WC (space group Fm-3m) (-1.5% biaxial strain in the (110) plane) was studied in r2SCAN+D3(BJ)-ATM+SOC, where its electronic DOS in a window of about ±0.2 eV centered on the Fermi energy equals 0.498 states/eV per atom, its strain energy E_s equals 9.767 meV per atom and its mean biaxial stress (tension positive) equals -10.52 GPa.
B11 TiAg (space group P4/nmm, no. 129) was studied in DFT (r2SCAN), where its electronic DOS in a window of about ±0.2 eV centered on the Fermi energy equals 0.577 states/eV per atom.
Within DFT (PBEsol), Nb3Cr2N5 (space group C2/m, no. 12) is found to have an electronic DOS in a window of about ±0.2 eV centered on the Fermi energy of 0.463 states/eV per atom, a spin polarization P close to the Fermi level of 22.52 % and a largest atomic spin magnetic moment of 2.732 μB.
Within PBE+D3(BJ), GeSe2 (space group P-3m1) is found to have an electronic DOS in a window of about ±0.2 eV centered on the Fermi energy of 0.282 states/eV per atom, a mean Fermi speed of 3.306 10⁵ m/s, an isotropic shear modulus μ (Hill approximation) of 18.08 GPa, a Young's modulus E in the Hill approximation of 46.68 GPa, an elastic modulus C11 of 108.8 GPa and an elastic modulus C12 of 40.48 GPa. As measured, GeSe2 (amorphous) has a shear modulus of 10 GPa and a Young's modulus of 27.5 GPa.
Ta (space group Im-3m) was studied in DFT (r2SCAN), where its electronic DOS in a window of about ±0.2 eV centered on the Fermi energy equals 1.255 states/eV per atom and its mean Fermi speed equals 6.170 10⁵ m/s.
Within vdW-DF-cx, GaAlNAs (space group R3m) (on the lattice of GaAlNSb) is found to have an electronic DOS in a window of about ±0.2 eV centered on the Fermi energy of 0.257 states/eV per atom.
Pt3PdGeSi3 (space group Pm, no. 6) (-2.4% uniaxial strain along [010]) was studied in DFT (PBEsol), where its electronic DOS in a window of about ±0.2 eV centered on the Fermi energy equals 0.244 states/eV per atom, its strain energy E_s equals 3.548 meV per atom and its uniaxial stress (tension positive) equals -3.135 GPa.
Within DFT (PBEsol), Rh6PtNi (space group P-6m2, no. 187) is found to have an electronic DOS in a window of about ±0.2 eV centered on the Fermi energy of 1.706 states/eV per atom, a spin polarization P close to the Fermi level of -1.44 % and a largest atomic spin magnetic moment of 0.835 μB.
Within DFT (PBEsol), Co3PdMn2 (space group P3m1) (+4.5% shear strain between [0001] and [11-20]) is found to have an electronic DOS in a window of about ±0.2 eV centered on the Fermi energy of 1.282 states/eV per atom, a spin polarization P close to the Fermi level of -34.36 %, a largest atomic spin magnetic moment of 1.718 μB, a strain energy E_s of 6.481 meV per atom and a σ_shear of 4.105 GPa.
BiTaS2Se2 (space group Cm) was studied in PBE+D3(BJ), where its electronic DOS in a window of about ±0.2 eV centered on the Fermi energy equals 0.259 states/eV per atom.
LaTiAl2O6 (space group R32, no. 155) (at 8 GPa) was studied in DFT (PBE), where its electronic DOS in a window of about ±0.2 eV centered on the Fermi energy equals 0.278 states/eV per atom, its spin polarization P close to the Fermi level equals 100 % and its largest atomic spin magnetic moment equals 0.920 μB.
Within MS2, NiCu5 (space group C2/m, no. 12) is found to have an electronic DOS in a window of about ±0.2 eV centered on the Fermi energy of 0.420 states/eV per atom.